DFT results

Compound; Symmetry; Case; Theory; Result
In15BeAs15Se; Cm, No. 8; -; HSEsol; calculated band gap 0.6 eV
MoW7Ca7RaO32; C2, No. 5; -; r2SCANh; calculated band gap 5.1 eV
GaCu4Sc; F-43m, No. 216; -; LDA; "elastic shear modulus 68 GPa; modulus of elasticity 178 GPa"
Al2In4S9; P2_1, No. 4; -; r2SCAN+rVV10; V/N 24 Å^3/atom
Cu2WS4; P-42m; interstitial H; the study of a defect (r2SCAN+rVV10, against HSE06's band edges); "defect formation energy E_f (E_F at midgap, most favorable chemical potentials) 1.69 eV; formation energy of H_i⁺ at the VBM 0.60 eV"
Au4CuRb; Cmmm, No. 65; -; r2SCAN; V/N 21 Å^3/atom
Zn4S3Cl2; I-4m2, No. 119; -; r2SCAN+rVV10; V/N 21 Å^3/atom
ZrNi2Sb; P6_3/mmc, No. 194; -; r2SCAN; "elastic shear modulus 68 GPa; modulus of elasticity 178 GPa"